AuIF<sub>6</sub> (space group Immm, No. 71); r²SCAN; hole mass (harmonic mean over directions): 0.486 m_e
MgCd<sub>2</sub>Sn<sub>2</sub>S<sub>5</sub> (space group R-3m, No. 166); PBEsol; lowest optical phonon at the zone centre (negative if imaginary): 50.95 cm⁻¹
LiLa<sub>2</sub>FeO<sub>6</sub> (space group R-3, No. 148), -3% biaxial strain parallel to (11-20), zero out-of-plane strain; PBEsol (remark: not the ground state; doubtful); hole mass (harmonic mean over directions): 1.052 m_e
C<sub>6</sub>H<sub>4</sub>S<sub>4</sub> (space group P2<sub>1</sub>/c, No. 14), at a pressure of 1.5 GPa; HISS; calculated smallest direct gap: 2.408 eV; hole mass (harmonic mean over directions): 1.670 m_e
ZnCN<sub>2</sub> (space group R-3m, No. 166), under uniaxial strain of +1% in the [1-100] direction; HSE06; calculated smallest direct gap: 4.743 eV
In2HfBr5I (space group I4mm); TASK; hole mass (harmonic mean over directions): 0.875 m_e
VZnGa<sub>2</sub> (space group I-4m2, No. 119), under uniaxial strain of -1.2% in the [001] direction; r²SCAN; density of states within about 0.2 eV of the Fermi level: 0.471 states/eV per atom; mean Fermi velocity: 3.927 10⁵ m/s; energy relative to the unstrained cell: 1.326 meV/atom; uniaxial stress, positive in tension: -2.547 GPa
TiNbSb (space group P4/nmm, No. 129); vdW-DF3-opt1; density of states within about 0.2 eV of the Fermi level: 0.610 states/eV per atom
C<sub>6</sub>H<sub>17</sub>PN<sub>2</sub>O<sub>5</sub> (space group P-1, No. 2); rVV10 (remark: doubtful: the cell isn't fully relaxed); mean electron mass: 0.78 m_e
Ge<sub>3</sub>Si<sub>3</sub>C<sub>2</sub> (space group Pmm2, No. 25), under uniaxial strain of -2.4% in the [001] direction; PBEsol; reflectance at 589 nm: 37.47 %; refractive index at 589 nm: 4.075; extinction coefficient at 589 nm: 0.558; refractive index at 193 nm: 1.274; extinction coefficient at 193 nm: 2.860
KBaBi (space group F-43m, No. 216); HSE06; bulk modulus: 18 GPa
Lu<sub>4</sub>FeMg<sub>3</sub> (space group P4/mmm, No. 123); GAM (remark: doubtful: it relaxed to a cell whose proportions differ from the given one's by over 8%); calculated band gap: 0.00 eV
BaPtCdGa<sub>2</sub> (space group I-4m2, No. 119); PBEsol; density of states within about 0.2 eV of the Fermi level: 0.670 states/eV per atom
AuCu6In (space group P-6m2); r²SCAN; energy of formation: -0.02 eV/atom
CrSn<sub>2</sub> (space group P6<sub>2</sub>22, No. 180), (0001) biaxial strain, ε = +1.5%; PBEsol; lattice constant a: 5.314 Å; lattice constant c: 7.369 Å; density: 8.000 g/cm³; mean distance to the nearest neighbour: 2.883 Å; shortest distance from Sn to its first shell of neighbours: 2.883 Å; longest distance from Sn to its first shell of neighbours: 3.171 Å
TiCoPtZn (space group F-43m); LDA (VWN) (remark: not the ground state); density of states within about 0.2 eV of the Fermi level: 0.636 states/eV per atom; mean Fermi velocity: 2.936 10⁵ m/s; spin polarisation near the Fermi level: 15.00 %; largest spin moment on one atom: 0.784 μB